crystal; case; functional; remark; result
amorphous phase of In-Ga-Zn-O with 3:1:2 cation stoichiometry; "O atom (neighbours Ga at 1.89 Å (which has 4 O), Ga at 1.90 Å (3 O), Zn at 2.05 Å (4 O), Zn at 2.37 Å (4 O); 2.36 Å from the defect) at an O vacancy (charge 0; the missing O was bonded to 1 In, 1 Ga and 2 Zn; nearest metals Ga at 1.7 Å, In at 1.9 Å, Zn at 2.4 Å, Zn at 2.9 Å and Zn at 2.9 Å), convolved with a 1 eV broadening function, energies calibrated on the observed peak of ZnO"; r²SCAN with half a core hole; "such values missed their lab check; a learned potential made the glass; includes a lasting rearrangement of the glass"; "O K-edge absorption threshold (taken at a cross-section of 0.25 Mb) 532.45 eV; E_centroid (O K-edge XAS, 528–548 eV) 538.79 eV; O K-edge XAS peak position (1st of 3 peaks) 534.8 eV; E_peak (O K-edge XAS, 2nd of 3 peaks) 537.5 eV; photon energy at the 3rd of 3 O K-edge absorption maxima 546.3 eV"
the gas-phase dissociative ionization e⁻ + TiI4 → TiI3⁺ + I + 2 e⁻; -; PBE0-D3(BJ)//ωB97X-D3(BJ); "not checked against measurements; includes a large, rough spin-orbit shift"; thermochemical reaction threshold ΔE(0 K) 10.73 eV
wurtzite AlN with B on 8.33% of the cation sites; (0001) film at +2% biaxial strain, one quasi-random Al44B4N48 cell; HSE06 on r²SCAN+rVV10 geometries; this method missed its lab check; theoretical band gap (counting any defect levels) 5.30 eV
gaseous Zr(NMe2)4(NH2Me); -; PBE0-D3(BJ); -; "permanent dipole moment 3.80 D; highest occupied molecular orbital eigenvalue, ε_HOMO -5.08 eV; theoretical E_LUMO − E_HOMO 4.58 eV; ZPE 1026.5 kJ/mol; standard absolute molar entropy, 298 K 699 J/(mol K); harmonic frequency of the strongest IR band 2946 cm^-1"
amorphous phase of In-Ga-Zn-O with 3:2:1 cation stoichiometry; "15 O atoms (those within 4 Å of the defect) at an O vacancy (charge 0; the missing O was bonded to 2 In and 2 Ga; nearest metals In at 1.9 Å, Ga at 2.2 Å, In at 2.3 Å, Ga at 2.4 Å and In at 2.9 Å)"; DFT (r2SCAN); "not checked against measurements; a learned potential made the glass"; average initial-state O 1s core-level binding energy shift relative to the same atoms in the defect-free structure 0.08 eV
interstitial F at the Σ3 (112)[1-10] symmetric tilt grain boundary in fluorite CoSi2; segregant areal density 2.89 nm^-2; DFT (r2SCAN); -; "nearest-neighbor F-Si distance (shortest) 1.75 Å; F solute Bader net charge -0.95 e; segregation-induced normal expansion of the grain boundary, relative to the undecorated boundary 0.01 Å"
Si0.75Ge0.25(001) 2×1, Cl-covered, strained to Si, −1.0%; "reaction GeH4(g) + Cl* → H* + GeH3Cl(g) (exchange with a surface group; the two bonds swap partners) at a surface Si atom, in-plane supercell area 2.36 nm²"; transition-state theory on HSE06-D3(BJ)//r²SCAN+rVV10; "not checked against measurements; one random arrangement of the alloy"; "log rate (base 10, s⁻¹ per free site) with the gas at 1 Torr as the initial state, at 400 °C -7.7; log rate (base 10, s⁻¹ per free site) with the gas at 1 Torr as the initial state, at 600 °C -5.2; log rate (base 10, s⁻¹ per free site) with the gas at 1 Torr as the initial state, at 800 °C -3.6; log rate (base 10, s⁻¹ per free site) with the gas at 1 Torr as the initial state, at 1000 °C -2.4"
AlMe3 adsorbed on Si(111), with one CH3 on each top Si atom; molecularly adsorbed at 0.87 per nm²; RPBE-D3//r²SCAN+rVV10; "not checked against measurements; counts from the monomer, though the vapour can be largely dimers"; binding energy to the surface (negative if bound) -0.41 eV